First-principles data

compound & space group & method & result \\
\hline
tetragonal LaCeMn₂Sb₂O₂ & P4mm & DFT (r2SCAN) & conduction-band effective mass parallel to the ab plane 2.5 m_0; c-axis electron effective mass 2.8 m_0 \\
monoclinic C₁₃H₁₉NO₇ & P2₁ & DFT (r2SCAN) & non-SOC r2SCAN band gap 3.84 eV \\